Computed values

r2SCAN ΔSCF on r2SCAN+rVV10 geometries run on O-covered Ir(111) (0.25 ML, fcc sites, 2×2), N atom (bonded to 2 C and Ta; N-C 1.40 to 1.46 Å, N-Ta 2.07 Å; one of 3 alike) of intact adsorbed Ta(NMe2)5, at a coverage of 0.98/nm² (remark: not checked against measurements; at best metastable, as a reacted form is lower) finished: core-level N 1s binding-energy shift (relative to N bonded to 2 C and Ta in gaseous Ta(NMe2)5, 1.44, 1.45 and 2.03 Å from its heavy neighbours, after adding the adsorbate-free surface's work function) = 0.68 eV, initial-state part of the N 1s shift (relative to N bonded to 2 C and Ta in gaseous Ta(NMe2)5, 1.44, 1.45 and 2.03 Å from its heavy neighbours, after adding the adsorbate-free surface's work function) = 2.61 eV, final-state (screening) part of the N 1s shift (relative to N bonded to 2 C and Ta in gaseous Ta(NMe2)5, 1.44, 1.45 and 2.03 Å from its heavy neighbours, after adding the adsorbate-free surface's work function) = -1.93 eV
HSE run on ZrIn₃ [I4/mmm], crystal structure from r2SCAN finished: ballistic conductance per unit area across the (001) plane = 0.235 ×10¹⁵ S/m², ballistic conductance per unit area across the (100) plane = 0.372 ×10¹⁵ S/m², ballistic conductance per unit area across the (110) plane = 0.377 ×10¹⁵ S/m², ballistic conductance per unit area across the (101) plane = 0.368 ×10¹⁵ S/m², ballistic conductance per unit area across the (111) plane = 0.374 ×10¹⁵ S/m²
r2SCAN+rVV10 run on Ge(110), with one H on each top Ge atom, etch step (*Ge)(*GeH)2GeH + HF(g) + NH3(g) → (*Ge)(*GeH)2GeF + H2(g) + NH3(g) (HF replacing H, with NH3 as the proton's relay), 1.36 nm² cell finished: Ge-F distance at the transition state (a bond that the reaction forms) = 1.87 Å, N-H distance at the transition state (a bond that the reaction forms) = 1.02 Å, H-H distance at the transition state (a bond that the reaction forms) = 0.98 Å, fluorine–hydrogen separation in the transition state for the bond that breaks = 1.95 Å, nitrogen–hydrogen separation in the transition state for the bond that breaks = 1.33 Å, germanium–hydrogen separation in the transition state for the bond that breaks = 1.84 Å
RPBE//r2SCAN+rVV10 run on α-cristobalite SiO2(101) with 4.9 single silanols per nm², reaction O-Hf(OiPr)3* + H2O → O-Hf(OH)(OiPr)2* + iPrOH (co-reactant's ligand exchange; following O-H* + Hf(OiPr)4 → O-Hf(OiPr)3* + iPrOH; the grafted Hf is bonded to one O and one OH of the surface), 1.63 nm² cell (remark: not checked against measurements; the reference surface relaxed to a lower form) finished: E_ads before reaction (negative = bound) = -0.30 eV, reaction energy after desorption of the gaseous product, relative to the separated reactants = -0.22 eV, reaction energy ΔE, separated reactants → adsorbed products (before desorption) = -0.04 eV, energy cost of desorbing the gaseous product from the surface = -0.17 eV
scalar-relativistic MP2 run on Mo + Bi system (two neutral atoms in free space), lowest state found, impact parameter b = 0, vs. E_cm (remark: not checked against measurements) finished: turning-point distance for a collision energy of 300 eV = 1.002 Å, turning-point distance for a collision energy of 1000 eV = 0.749 Å, turning-point distance for a collision energy of 3000 eV = 0.547 Å
B2GP-PLYP-D3(BJ)//ωB97X-D3(BJ) run on the gas-phase dissociation GeMe3F → GeMe3 + F (remark: not checked against measurements) finished: D_0 = 5.76 eV
r2SCAN+rVV10 run on wurtzite Al0.83Sc0.17N with In on 4.17% of the cation sites, stress-free, one quasi-random Al38Sc8In2N48 cell finished: stiffened longitudinal acoustic velocity along c = 9.57 km s⁻¹
r²SCAN run on additional Li atom in F-doped silica glass (SiOF) with 7% F, total cell charge +1, mean over cells of the lowest-energy site (remark: the glass is a bond-switching model) finished: Q_B(Li) = 0.93 e, total spin moment M_tot = 0 μ_B